Calculated properties

Mo4S5Se3 in P3m1, neutral Se-on-S antisite (site 5 of 5), 36-atom cell by PBE+D2 => calculated largest eigenvalue gap in the neighborhood of the Fermi level 0.567 eV, calculated gap between the highest occupied and lowest unoccupied levels 0.567 eV
trigonal Ga4SeS3 in #156, -2.4% biaxial strain in the (0001) plane by LDA => calculated largest eigenvalue gap in the neighborhood of the Fermi level 1.516 eV, calculated gap between the highest occupied and lowest unoccupied levels 1.516 eV
trigonal Cd3S2Se in #156, arsenic substituting for sulfur (AsS) (site 2 of 2), substituted fraction x = 1/8 by PBEsol0 (remark: doubtful) => calculated largest eigenvalue gap in the neighborhood of the Fermi level 1.295 eV, total spin magnetic moment of the cell 0.000 Bohr magnetons, highest spin moment of any atom 0.000 Bohr magnetons
trigonal HgZn5SeTe5 in #156 by HSE => calculated largest eigenvalue gap in the neighborhood of the Fermi level 0.941 eV, calculated gap between the highest occupied and lowest unoccupied levels 0.941 eV